First-principles data

Within HSE06, V2O2F (C2/m) is found to have a band gap by HSE06 of 0.89 eV.
GdBiThO2 (Cmcm) was studied in HSE06, where its band gap by HSE06 equals 0.77 eV.